Compound  Symmetry  Case  Method  Remark  Top optical phonon [cm⁻¹]
rhombohedral InGaZnO<sub>4</sub>  R3m  -4.5% strain applied along the [11-20] axis  r²SCAN+D3(BJ)  without LO-TO splitting  658
orthorhombic ordered YSc<sub>0.5</sub>Ga<sub>0.5</sub>N<sub>2</sub>  Pmmm  in the Y<sub>2</sub>ScInN<sub>4</sub> lattice  vdW-DF3-opt2  without LO-TO splitting  589
cubic IrPdCuGa  F-43m  -  PBEsol  without LO-TO splitting  217
tetragonal ordered Rb<sub>0.5</sub>Na<sub>0.5</sub>MgAs  P4mm  -  r²SCAN+D4  without LO-TO splitting  306
cubic Li<sub>2</sub>AuI  Fm-3m  -  PBEsol  without LO-TO splitting  217
ZrAl3-type Pd3In  I4/mmm  +1% uniaxial strain along [001]  PET-OMat-S (machine-learned potential)  without LO-TO splitting  192
hexagonal close-packed Ti  -  -  PBEsol  without LO-TO splitting  194
orthorhombic ordered AlP<sub>0.5</sub>As<sub>0.5</sub>  Pmn2<sub>1</sub>  -  GFN1-xTB (tight binding)  without LO-TO splitting  406